Computed values

Task: estimate the DFT-PBE result for Ta3Nb3Sb2 (R32) (1 + 1 superlattice).
Answer: ΔH_f -0.19 eV per atom

Task: estimate the DFT-PBE result for TaNb3C2N2 (Pmm2) (2 + 2 superlattice).
Answer: volume per atom 11.0 Å³ per atom

Q: What does DFT-PBEsol give for Co2NiPtSi4 (Pmm2) (superlattice with 1/1 periodicity)?
A: The ΔH_f is -0.56 eV per atom.

Q: What does DFT-PBEsol give for PdPtGeSi (Pmn2_1) (superlattice with 2/2 periodicity)?
A: The calculated density is 10.87 g cm⁻³, the mean nearest-neighbour (NN) spacing is 2.458 Å, the lattice parameter a is 3.577 Å, the b lattice parameter is 11.36 Å, the unit-cell parameter c is 6.050 Å and the average nearest-neighbor distance around Pt (CN = 10) is 2.700 Å.